DFT results

Q: What does HSE06 hybrid DFT give for neutral Al on the Cu site in CrCuAl (space group P4/nmm, tetragonal) (relative to the pure elements, supercell of 24 atoms) (remark: doubtful: it includes the strain energy of another functional's geometry)?
A: The E<sub>form</sub> is 0.44 eV.

Q: What does HSE06 hybrid DFT give for a (100)-oriented slab of KNa<sub>2</sub>VSe<sub>4</sub> (thickness ≈ 11 Å, indices referred to the ordered cell, S substituted for the outermost Se)?
A: The calculated VBM–CBM gap is 2.07 eV.

Task: estimate the DFT (PBEsol) result for HfZrNb<sub>2</sub>N<sub>4</sub> (space group C2/m, monoclinic).
Answer: DOS within ~0.4 eV of E<sub>F</sub> 0.293 states/eV per atom, modulus of rigidity (Hill average) 166.2 GPa, isotropic Young's modulus in the Voigt–Reuss–Hill (VRH) scheme 419.9 GPa and ν<sub>VRH</sub> 0.263

Task: estimate the HSE06+D3 result for Te4O4Se3S (space group Cm).
Answer: volume 21.0 Å^3/atom

Q: What does BEEF-vdW give for an Ir dopant on a Pt site (site 5 of 6) in Pt<sub>6</sub>Pd<sub>4</sub>Si<sub>5</sub> (space group C2, monoclinic) (site fraction 1/12) (remark: doubtful: it includes the strain energy of another functional's geometry)?
A: The substitution energy is -0.06 eV.

Task: estimate the HSE06 hybrid DFT result for Ge<sub>13</sub>Si (space group R3, rhombohedral).
Answer: calculated max. energy gap near E<sub>F</sub> 0.863 eV and calculated energy separation between the highest filled and lowest empty states 0.863 eV

Task: estimate the HISS result for the (100) surface of MgCd2S2Se (space group Imm2) (8.3 Å film).
Answer: ionization potential (IP) 7.08 eV

Q: What does WC give for a Ta dopant on a Nb site in NbVMo<sub>6</sub> (space group P4/mmm, tetragonal) (site fraction 1/4)?
A: The DOS within ~0.4 eV of E<sub>F</sub> is 0.556 states/eV per atom.

Q: What does PET-OMat-S (machine-learned potential) give for PbSnMgSe<sub>3</sub> (space group C2, monoclinic)?
A: The volume is 26.5 Å^3/atom.

Task: estimate the r2SCAN meta-GGA result for AuAg<sub>4</sub>Al (space group Cmmm, orthorhombic).
Answer: enthalpy of formation -0.09 eV/atom

Q: What does optPBE-vdW give for neutral O in an interstitial position in Co<sub>9</sub>B<sub>2</sub>Ge<sub>4</sub> (space group I-42m, tetragonal) (relative to the pure elements, supercell of 30 atoms) (remark: doubtful: it includes the strain energy of another functional's geometry)?
A: The E<sub>form</sub> is 0.65 eV.

Task: estimate the DFT (PBEsol) result for Ba<sub>2</sub>CaSnTe<sub>4</sub> (space group P2/m, monoclinic).
Answer: hole effective mass (harmonic mean over directions) 0.625 m_0

Q: What does r2SCAN meta-GGA give for LaBi<sub>3</sub>Fe<sub>4</sub>O<sub>12</sub> (space group Pm, monoclinic)?
A: The unit-cell edge length a is 5.466 Å, the lattice parameter b is 7.854 Å and the length of lattice vector c is 5.665 Å.

Q: What does r2SCAN+rVV10 give for neutral He in an interstitial position in Y<sub>3</sub>Si<sub>2</sub> (space group P4/mbm, tetragonal) (30 atoms per supercell)?
A: The DOS within ~0.4 eV of E<sub>F</sub> is 0.751 states/eV per atom.

Task: estimate the r2SCAN meta-GGA result for the (100) facet of NbWMo<sub>2</sub> (space group Immm, orthorhombic) (11.1 Å thick layer).
Answer: mean nearest-neighbour distance 2.638 Å, film thickness (nucleus to nucleus) 9.712 Å and minimum interatomic distance 2.457 Å

Q: What does HSE06 hybrid DFT give for the (010) facet of ordered Ga<sub>0.5</sub>Al<sub>0.5</sub>N (space group Pna2<sub>1</sub>, orthorhombic) (6.3 Å thick layer)?
A: The calculated minimum direct band gap is 3.546 eV.